r²SCAN run on orthorhombic TiZrNiSi3 (titanium zirconium nickel silicide) (No. 38) finished: volume per atom = 15.2 A^3/atom